ωB97M-V//ωB97X-D3(BJ) run on dissociative electron attachment to gas-phase SiClI3 yielding Cl⁻ and SiI3 (remark: not checked against measurements) finished: thermochemical threshold Eth(0 K) = 0.77 eV
PBE0-D3(BJ)//ωB97X-D3(BJ) run on the gas-phase dissociative ionization e⁻ + 1,3-C4F6 → CF2CFCCF2⁺ + F + 2 e⁻, parent molecule: hexafluoro-1,3-butadiene finished: thermochemical threshold Eth(0 K) = 12.85 eV
r²SCAN-D4//ωB97X-D3(BJ) run on gas-phase dissociative electron attachment e⁻ + PdH(acac) → PdH + acac⁻, acac: acetylacetonato (remark: not checked against measurements) finished: thermochemical threshold Eth(0 K) = 0.07 eV
PBE0-D3(BJ)//ωB97X-D3(BJ) run on reaction SeO(OH)2(g) + e⁻ → Se(OH)2⁺(g) + O(g) + 2e⁻ (remark: not checked against measurements) finished: thermochemical threshold Eth(0 K) = 12.74 eV
r²SCAN-D4//ωB97X-D3(BJ) run on gas-phase ion-pair formation e⁻ + GeH(OMe)2 → Ge(OMe)2⁺ (rearranged) + H⁻ + e⁻ (remark: not checked against measurements) finished: thermochemical threshold Eth(0 K) = 9.35 eV
r²SCAN-D4//ωB97X-D3(BJ) run on gas-phase DEA reaction CH2I + e⁻ → CH2⁻ + I (remark: not checked against measurements) finished: thermochemical threshold Eth(0 K) = 2.24 eV
ωB97M-V//ωB97X-D3(BJ) run on reaction InCl3(OH2)(g) + e⁻ → InCl3⁻(g) + H2O⁺(g) + e⁻ (remark: not checked against measurements) finished: thermochemical threshold Eth(0 K) = 10.86 eV
B2GP-PLYP-D3(BJ)//ωB97X-D3(BJ) run on the gas-phase dissociative ionization e⁻ + HiPr-fmd → iPr-fmd + H⁺ + 2 e⁻, parent molecule: N,N'-diisopropylformamidine (remark: this method's mean absolute error is over its lab check's limit) finished: thermochemical threshold Eth(0 K) = 17.69 eV
r²SCAN-D4//ωB97X-D3(BJ) run on gas-phase ion-pair formation e⁻ + Ti(NMe2)(OH)3 → Ti(OH)3⁺ + NMe2⁻ + e⁻ (remark: not checked against measurements) finished: thermochemical threshold Eth(0 K) = 9.81 eV
B2GP-PLYP-D3(BJ)//ωB97X-D3(BJ) run on gas-phase DEA reaction AlCl(NH2)2 + e⁻ → Al(NH2)2⁻ + Cl (remark: not checked against measurements) finished: thermochemical threshold Eth(0 K) = 4.24 eV
ωB97M-V//ωB97X-D3(BJ) run on reaction W(CO)4(PF3)(g) + e⁻ → W(CO)4⁻(g) + PF3(g) (remark: not checked against measurements) finished: thermochemical threshold Eth(0 K) = -0.08 eV
r²SCAN-D4//ωB97X-D3(BJ) run on gas-phase dissociative electron attachment e⁻ + SiHEt2 → SiEt2⁻ + H (remark: not checked against measurements) finished: thermochemical threshold Eth(0 K) = 2.26 eV